{"compound": "MgVBr4", "space_group": "P2/m", "method": "r²SCAN+U+rVV10", "electron effective mass m* [m₀]": 5.20}
{"compound": "PuSr2NaTe4", "space_group": "P2/m", "method": "r²SCAN+rVV10", "electron effective mass m* [m₀]": 13.00}
{"compound": "RbSm(CO3)2", "space_group": "C2/c", "method": "DFT (r2SCAN)", "electron effective mass m* [m₀]": 1.20}
{"compound": "CdSeCl", "space_group": "P2/m", "method": "r²SCAN+rVV10", "electron effective mass m* [m₀]": 0.46}
{"compound": "SnInTe3", "space_group": "P-31m", "method": "r²SCAN+rVV10", "electron effective mass m* [m₀]": 0.26}
{"compound": "Na6Mg2(CO3)4(SO4)", "space_group": "Fd-3", "method": "DFT (r2SCAN)", "electron effective mass m* [m₀]": 0.68}
{"compound": "NaMg2TiF8", "space_group": "Cmmm", "method": "r²SCAN+U", "electron effective mass m* [m₀]": 35.00}
{"compound": "VTl3Na3Br8", "space_group": "R-3m", "method": "r²SCAN+U+rVV10", "electron effective mass m* [m₀]": 0.60}
{"compound": "Ba3Lu2Zn5O11", "space_group": "F-43m", "method": "DFT (r2SCAN)", "electron effective mass m* [m₀]": 0.39}
{"compound": "CrCs2Cl5", "space_group": "P4/mmm", "method": "r²SCAN+U+rVV10", "electron effective mass m* [m₀]": 1.00}
{"compound": "AuFeBrCl3", "space_group": "P1", "method": "r²SCAN+U+rVV10", "electron effective mass m* [m₀]": 16.00}
{"compound": "TiPN3", "space_group": "C2/c", "method": "DFT (r2SCAN)", "electron effective mass m* [m₀]": 1.20}
{"compound": "Cs3RbTl2F6", "space_group": "C2/m", "method": "DFT (r2SCAN)", "electron effective mass m* [m₀]": 0.65}
{"compound": "CuH10C10P2O2I", "space_group": "C2", "method": "r²SCAN+rVV10", "electron effective mass m* [m₀]": 4.20}
{"compound": "AcCeK2Te4", "space_group": "P2/m", "method": "r²SCAN+rVV10", "electron effective mass m* [m₀]": 30.00}
{"compound": "calcium hexafluorotitanate", "space_group": "R-3", "method": "DFT (r2SCAN)", "electron effective mass m* [m₀]": 11.00}